Computed values

Formula, Symmetry, Case, Theory, Remark, Substitution energy [eV]
Co2AuTe4, I41/amd, "Br substituting for Te, 1 in 16", vdW-DF3-opt1, doubtful: it includes the strain energy of another functional's geometry, 0.07
K2HfTaO6, "Fm-3m, cubic", "strontium at the potassium position (Sr(K)), 1 in every 8 substituted", GGA-PBEsol, -, -4.60
TiCr2, Fd-3m, "Hf substituting for Ti, 1 in 8", GGA-PBEsol, -, 0.13
La3Co3Sb, "P63/m, hexagonal", "bismuth at the antimony position (Bi(Sb)), 1 in every 4 substituted", r2SCAN+rVV10, "doubtful: the cells may differ in a second way, such as a distortion that only some of them made, so their differences needn't come from the stated change", 0.17
SrCu2AsSb, "P4/nmm, tetragonal", "bismuth at the antimony position (Bi(Sb)), 1 in every 8 substituted", vdW-DF-C09, doubtful: it includes the strain energy of another functional's geometry, 0.57
ordered Cd0.5Zn0.5S0.5Se0.5, "Pmm2, orthorhombic", "gallium at the zinc position (Ga(Zn)) (site 2 of 3), 1 in every 6 substituted", HSE, -, 1.64
Nb3Ir, "Pm-3n, cubic", "cobalt at the niobium position (Co(Nb)), 1 in every 24 substituted", MACE-MPA-0 (machine-learned potential), -, 1.00
orthorhombic ZnSiN2, Pna21, "Au substituting for Si, 1 in 8", PET-OMat-S (machine-learned potential), -, 9.25